Calculated properties

Ta₂NbWRu₂ intermetallic (#65) by r2SCAN+SOC → density of states within about 0.2 eV of the Fermi level 0.638 states/eV per atom